Calculated properties

| Crystal | Space group | System | Functional | Result |
|---|---|---|---|---|
| Pt<sub>9</sub>CrSc<sub>2</sub> | P4/mmm | Mn at the Sc position (MnSc), sublattice concentration 1/4 | r²SCAN+rVV10 | density of states within about 0.4 eV of the Fermi level 0.808 states/eV per atom; spin polarisation near the Fermi level 27.26 %; net spin moment of the cell 9.923 μB; largest spin moment on one atom 4.210 μB |
| K2CoF6 | Fm-3m | - | PBEsol+SOC | density of states within about 0.4 eV of the Fermi level 0.473 states/eV per atom; largest spin moment on one atom 0.808 μB; largest orbital moment on one atom, in size 0.219 μB |